* ZnIn2TiO6 [Pmmn]: DFT-r2SCAN density 6.12 g/cm³, energy above competing phases 18 meV/atom, cohesive energy 5.04 eV/atom
* half-Heusler TaPtGa: DFT-r2SCAN density 13.60 g/cm³, energy above competing phases -92 meV/atom, cohesive energy 6.15 eV/atom